crystal, symmetry, case, functional, result
monoclinic C1 Co1 Fe1 Ge2 La2, Cm, -, DFT-HSE06, computed band gap 0.00 eV
trigonal Cu2 Pt7, P-31m, "neutral vacant platinum site (next to 6 Cu and 6 Pt), 27-atom cell", DFT-r2SCAN, mean outward shift of the defect site's first shell of neighbours -0.055 Å; largest shift of a host atom 0.097 Å
monoclinic Pd1 Pt1 Zn4(1 0 0) slab, C2/m, 4.1 Å film, DFT-r2SCAN, density of states within about 0.2 eV of the Fermi level 0.361 states/eV per atom
hexagonal Cu2 Te1 Y2, P-6m2, "manganese replacing copper (site 2 of 2), 12.5% Mn", DFT-r2SCAN, lattice constant a 4.127 Å; lattice constant c 7.944 Å; mean distance from the doped site to its 3 nearest neighbours 2.407 Å; change in volume per atom 1.173 %